Calculated properties

compound, symmetry, theory, interband part of Im ε(ω) at a photon energy of 3 eV, interband part of Im ε(ω) at a photon energy of 5 eV
Ni9Sn2S2, I-4m2, r²SCAN, 8.5, 6.0